Calculated properties

wurtzite-structure AlN with 6.25% cation-site occupancy by silicon and 2.08% charge-compensating metal-site vacancies, 0 GPa, Al44Si3N48 quasirandom supercell, single configuration by r²SCAN => stiffened longitudinal acoustic velocity along c 11.08 km s⁻¹
BF3 on hydroxylated α-cristobalite SiO2(101) with 4.9 Q3 silanols per nm², molecular adsorption, coverage 0.61 nm⁻² by r²SCAN+rVV10 => slab deformation energy 0.27 eV, adsorbate deformation energy 0.92 eV, interaction energy (E_int) of the distorted fragments, adsorbate and surface -1.90 eV, nonlocal correlation contribution to the adsorption energy (dispersion) -0.14 eV, adsorption-induced change in zero-point energy 0.03 eV, highest harmonic vibrational frequency of the adsorbate 1293 1/cm
organosilicate glass (SiCOH) with one methyl group to three Si (modelled as Si30C10O55H30), one CH4 molecule, at one cell's bottleneck, centred 1.53 Å from the nearest atom of the undisturbed glass, closest contact H to H 2.12 Å by transition-state theory on r²SCAN+rVV10 (remark: not checked against measurements; the glass is a bond-switching model; a lower path may be missing; uncertain by an order of magnitude or more; a real film may be far more permeable) => common logarithm of that cell's permeation coefficient in mol/(m s Pa) for a dilute gas at 25 °C -27.3, common logarithm of that cell's permeation coefficient in mol/(m s Pa) for a dilute gas at 200 °C -22.6, common logarithm of that cell's permeation coefficient in mol/(m s Pa) for a dilute gas at 400 °C -20.2
IGZO (ZnInGaO4) [R3m, no. 160], B at the Zn position by r²SCAN => QTAIM charge of the B atom with the defect in the +1 charge state 2.40 e
a-Al2O3 with an OH site density of 7.2 sites/nm², reaction nPrCOOH → C4H7O2* + H* (nPrCOOH = butanoic acid), supercell area of 1.11 nm² by ωB97M-V//r²SCAN+rVV10 (remark: r2SCAN+rVV10 missed its lab check on barriers; one patch of a glass that a learned potential made; the slab has a lower form) => barrier height measured from the adsorbed state 0.06 eV, energy of the transition state with respect to the separated reactants -1.43 eV
orthorhombic (Pca2_1) Hf0.5Zr0.5O2(001) ferroelectric capacitor with W(110) electrodes at zero bias, 8 cation planes thick, ordered alloy, bcc W strained to fit the film, abrupt single-domain model, polarization counted from cubic fluorite, with 1/2 O added for each outermost cation at its top interface, polarized toward the top interface, planes counted from the interface that the polarization points away from by r²SCAN+rVV10 (remark: not checked against measurements) => N(EF) in cation plane 1 0.098 per eV per cation, N(EF) in cation plane 2 0.0064 per eV per cation, N(EF) in cation plane 3 0.00032 per eV per cation, N(EF) in cation plane 4 2.7e-05 per eV per cation, N(EF) in cation plane 5 2.9e-05 per eV per cation, N(EF) in cation plane 6 0.00035 per eV per cation
gas-phase reaction HfCl4 + cyclo[NHSiH2NHSiH2] → Hf(cyclo[NSiH2NHSiH2])Cl3 + HCl, second reactant: a molecular model of a silazane ring of two Si; surface modeled: silicon nitride by transition-state theory with Eckart tunneling on ωB97M-V//ωB97X-D3(BJ) (remark: not checked against measurements; a structure keeps a stray imaginary mode) => base-10 logarithm of the limiting high-pressure rate constant k∞ in cm³ molecule⁻¹ s⁻¹ at 100 °C -21.0, base-10 logarithm of the limiting high-pressure rate constant k∞ in cm³ molecule⁻¹ s⁻¹ at 200 °C -19.6, base-10 logarithm of the limiting high-pressure rate constant k∞ in cm³ molecule⁻¹ s⁻¹ at 300 °C -18.7, base-10 logarithm of the limiting high-pressure rate constant k∞ in cm³ molecule⁻¹ s⁻¹ at 400 °C -18.1
diamond cubic Si [Fd-3m], interstitial Ag, in its lowest form at each charge by HSE06 => defect relaxation volume in charge state +1 at EF = E_VBM 14.4 Å^3, relaxation volume (charge state +1, electron reservoir at the CBM) 11.6 Å^3, change in formation energy per unit tensile biaxial strain in the (001) plane for charge state +1 with the Fermi level at the valence band maximum -111 meV/%, strain sensitivity of the charged-state formation energy at the VBM, q = +1, uniaxial tensile stress along [110], signed per unit tensile strain -52 meV/%
CFO* → CO* + F* on Mo(110) by harmonic transition-state theory on RPBE//rev-vdW-DF2 => log₁₀ of the forward rate constant kf (s⁻¹) at 200 °C 10.9, log₁₀ of the forward rate constant kf (s⁻¹) at 300 °C 11.2, log₁₀ of the forward rate constant kf (s⁻¹) at 400 °C 11.5, log10 kb (s⁻¹ per site, unit coverages) at 300 °C -1.5
Si(SiH3)2F-H + CH3COOOH reaction (Si-H oxidation in water, cluster model of Si), 3 extra explicit H2O, [etchant] = 1 M, multistep oxidation pathway by r²SCAN-D4/SMD//B3LYP-D4 (remark: this method missed its lab check; the change with temperature is unreliable) => log10 of the Eyring rate constant per bond (s⁻¹) at 80 °C and 1 M etchant 5.3
the gas-phase reaction Ir(hfac)(C2H4)2 → Ir(hfac)(C2H4) + C2H4, hfac: hexafluoroacetylacetonato by a collision-limit estimate on ωB97M-V//PBE0-D3(BJ) (remark: not checked against measurements) => log10 of an upper bound on the high-pressure rate constant in s⁻¹ at 200 °C -5.7, log10 of an upper bound on the high-pressure rate constant in s⁻¹ at 300 °C -1.3, log10 of an upper bound on the high-pressure rate constant in s⁻¹ at 400 °C 1.7
an adatom of Mo on free-standing monolayer 2H-MoTe2 by HSE06 (remark: the same atoms are lower as another defect; not checked against measurements) => binding energy of the free neutral atom to the sheet (positive if bound) 0.66 eV
hexagonal molybdenum phosphide [P-6m2], suspended (10-10)-oriented film, 0.84 nm in thickness,, 6 atomic planes, asymmetric terminations, P-terminated upper surface with an ordered array of 9.7 H adatoms per nm², 300 K, current parallel to [0001], site-projected within atomic spheres by r²SCAN => ballistic conductance projected onto the H adsorbate, normalized to the total 0.2 %, ballistic conductance projected onto layer 1 from the top (P), normalised to the total 1.1 %, ballistic conductance projected onto layer 2 from the top (Mo), normalised to the total 39.5 %, ballistic conductance projected onto layer 3 from the top (P), normalised to the total 2.1 %, ballistic conductance projected onto layer 4 from the top (Mo), normalised to the total 15.7 %, ballistic conductance projected onto layer 5 from the top (P), normalised to the total 2.2 %
process e⁻ + Mo(CO)2(PH3) → Mo(CO)2⁻ + PH3 (DEA, gas phase) by ωB97M-V//ωB97X-D3(BJ) (remark: not checked against measurements) => thermodynamic energy threshold E_thr at 0 K 0.67 eV
a Ge dangling bond (backed by three Ge) near the interface of HfO2 on Ge(001), 0.7 Å into the Ge from interface 2, the lower (001) face of Ge against HfO2, total charge 0, reaction: Ge• + H2 → Ge-H + H by RPBE (remark: one path at one site in one model; the released atom ends up bonded, not free; an end point may not be fully relaxed; not checked against measurements) => ΔEIS vs. DB⁰ + H2(g) 0.87 eV, reaction energy from isolated reactants to isolated products 1.73 eV
the reaction SiCl2CH2CHCH2* → CH2CHCH2* + SiCl2* on Ni-terminated δ-Ni2Si(100) (axes b < a < c) by harmonic transition-state theory on r²SCAN+rVV10//rev-vdW-DF2 (remark: the same calculation in rev-vdW-DF2 missed its lab check on barriers) => log₁₀ of the forward rate constant kf (s⁻¹) at 200 °C 1.7, log₁₀ of the forward rate constant kf (s⁻¹) at 300 °C 3.5, log₁₀ of the forward rate constant kf (s⁻¹) at 400 °C 4.9, log10 kb (s⁻¹ per site, unit coverages) at 300 °C 5.0
oxidation of the In–As bond in the InAs cluster model In(OH)2(H2O)-AsH2 by H2O2 in aqueous solution, with 3 more explicit water molecules and 1 mol dm⁻³ etchant, oxidation in more than one step, not the most favourable route found by PBE0-D3(BJ)/SMD//B3LYP-D4 (remark: this method missed its lab check; the metal has fewer neighbors than in many solids, so may react far more easily than its film; the metal may hold too few waters; ωB97M-V's barriers on metals are below measured ones) => ΔG‡ at 25 °C (maximum rise in G from the reactants or any prior minimum) 109.2 kJ/mol
amorphous oxide with a metal composition of In:Ga:Zn = 1:1:2, Ga atom (bonded to 4 O; 3.32 Å from the defect) at an O vacancy holding one H (charge +1; as H on metal; the missing O was bonded to 1 In, 1 Ga and 2 Zn; nearest metals Zn at 1.6 Å, In at 2.0 Å, Ga at 2.5 Å, Zn at 3.1 Å and Zn at 3.3 Å) by LAK on r²SCAN geometries (remark: such values missed their lab check; a learned potential made the glass; includes a lasting rearrangement of the glass) => gallium-71 quadrupolar coupling C_Q 11.8 MHz
NiSi(010) surface step Si3H8(ad) → SiH3SiH2SiH2(ad) + H(ad) (Ni/Si-terminated, cell edges b < a < c) by optB88-vdW//rev-vdW-DF2 (remark: the same calculation in rev-vdW-DF2 missed its lab check; the barrier may be too low, as DFT didn't follow the whole path) => transition-state energy relative to the gas-phase reactant -1.23 eV
the gas-phase reaction HfF4(thf) → HfF4 + THF, thf: tetrahydrofuran by ωB97M(2)//PBE0-D3(BJ) (remark: not checked against measurements) => bond dissociation enthalpy at 298 K 101.9 kJ/mol
gaseous RhCp by PBE0-D3(BJ)//ωB97X-D3(BJ) (remark: the singlet is spin-contaminated, so the true gap may be twice this) => singlet–triplet gap (ES − ET) 26.3 kJ/mol
H-terminated Ru(0001) with one H atom in every fcc hollow, reaction HfCl4 → HfCl3* + Cl*, supercell area of 1.01 nm² by RPBE//r²SCAN+rVV10 (remark: not checked against measurements) => reaction energy before product desorption, relative to the separated reactants, with the surface annealed 1.51 eV
H-covered Si(001)-2×1, reaction GaCl3(g) + H* → GaCl2* + HCl(g) (exchange with a surface group; the two bonds swap partners) at a surface Ge atom next to Si, 2.36 nm² cell by transition-state theory on HSE06-D3(BJ)//r²SCAN+rVV10 (remark: not checked against measurements) => log10 of the rate coefficient in s⁻¹ for crossing the barrier out of the adsorbed state at 800 °C 8.3, log10 of the rate coefficient in s⁻¹ for crossing the barrier out of the adsorbed state at 1000 °C 9.0
NH adsorbed on W(110) by RPBE//rev-vdW-DF2 (remark: the same calculation in rev-vdW-DF2 missed its lab check) => formation energy relative to NH3(g) and H2(g) -1.11 eV
Zn_Ir in the outermost atomic layer of Ir(111) by RPBE on rescaled rev-vdW-DF2 geometries (remark: the same calculation in rev-vdW-DF2 missed its lab check on pure metals) => E_sub (Zn replacing Ir, solid Zn and Ir as references) -0.71 eV, ΔE_seg (this site minus the equivalent site at 4.4 Å depth) -0.86 eV
h-boron nitride [P63/mmc], B vacancy defect (Vac_{B}), at the measured lattice, charge -2, spin 1/2, about Cs symmetry, nucleus: N with 3 B at 1.43 to 1.47 Å, 2.47 Å from the atom with the most spin, mean of 2 alike by DD-PBE0 on HSE06 geometries => isotropic ¹⁴N hfcc 7.42 MHz, nitrogen-14 anisotropic hyperfine parameter (A∥ − a)/2 1.19 MHz, ¹⁴N NQCC -0.07 MHz, local spin population from Voronoi analysis 0.018 electrons
AlMe3 adsorbed on bare AlN(10-10), coverage 1.08 per nm², intact by r²SCAN+rVV10 (remark: at best metastable, as a reacted form is lower in r2SCAN+rVV10) => Bader charge on the adsorbate (net, positive for electron loss) -0.01 e, vacuum level shift ΔE_vac due to adsorption 0.18 eV
amorphous oxide with a metal composition of In:Ga:Zn = 5:1:6, O atom (bonded to 1 In and 3 Zn; 2.96 Å from the defect) at an O vacancy holding one H (charge +1; as H on metal; the missing O was bonded to 4 In; nearest metals In at 1.9 Å, In at 2.3 Å, In at 2.3 Å, In at 2.4 Å and In at 3.8 Å) by HSE06 on r²SCAN geometries (remark: such values missed their lab check; a learned potential made the glass) => ¹⁷O quadrupole coupling C_Q (eQV_zz/h) -2.66 MHz
monoclinic hafnium oxide, H–H defect pair (H_{i}–H_{i}), charge -1, spin 1/2, about Ci symmetry, nucleus: O with 3 Hf at 2.04 to 2.10 Å and 2 H at 2.10 to 2.30 Å, 2.1 Å from the atom with the most spin, mean of 2 alike by r²SCAN on HSE06 geometries (remark: this charge is never the stable one) => eQV_zz/h at the ¹⁷O nucleus 1.01 MHz, local spin population from Voronoi analysis 0.011 electrons
initially bare Ag(100), after adsorbing 9.0 Cl per nm², 1.33 nm² cell by r²SCAN+rVV10 (remark: a rebuilt layer, which a real surface needn't reach; from a provisional projection) => initial-state average ICOHP of the back bonds to Ag left unbroken, for surface Ag that gains 2 added Cl neighbors -0.65 eV, post-modification mean ICOHP of surviving Ag-Ag back bonds at surface Ag bonded to 2 added Cl -0.59 eV
gas-phase dissociation SnMe3(CF3)⁺ → SnMe3⁺ + CF3 by ωB97M-V//ωB97X-D3(BJ) (remark: not checked against measurements) => 0 K dissociation energy 0.36 eV
zinc-blende CdTe [F-43m], interstitial H, charge -1, C2v symmetry, local vibrational mode: the 2nd highest of 3 by r²SCAN => H→D isotope shift of the defect's harmonic vibrational frequency -257.8 1/cm, H/D wavenumber ratio in the harmonic approximation on deuteration of the defect 1.408